First-principles data

Compound & Space group & System & Theory & Remark & Energy quantum of the softest of the three localised chlorine vibrations with the host held fixed [meV] & Second-lowest of the three local vibrational mode energies of Cl (host atoms fixed) [meV] & Highest vibrational mode energy ħω of Cl (host atoms fixed) [meV] \\
\hline
ScAl & Pm-3m & interstitial Cl, most stable site, Cl next to 2 Al and 4 Sc & DFT-r2SCAN & - & 36 & 38 & 38 \\
Pt (platinum) & Fm$\bar{3}$m & interstitial chlorine atom ($\mathrm{Cl_{i}}$), most stable position, Cl coordination: 4 Pt & DFT-r2SCAN & run without spin, though r2SCAN would give the crystal moments & 50 & 50 & 50 \\
TiAl3 & I4/mmm & Cl trapped at a vacancy of Al, the lowest of the inequivalent Al sites, Cl next to 4 Ti and 8 Al & DFT-r2SCAN & - & 26 & 26 & 26 \\
Ir & Fm-3m & interstitial Cl, most stable site, Cl next to 4 Ir & DFT-r2SCAN & - & 64 & 64 & 64 \\
AuAl2 & Fm-3m & interstitial Cl, most stable site, Cl next to 4 Al and 1 Au, host Au displaced off the lattice sites & DFT-r2SCAN & - & 11 & 11 & 23 \\
Ta & Im-3m & Cl trapped at a vacancy, Cl next to 5 Ta & DFT-r2SCAN & - & 27 & 29 & 29 \\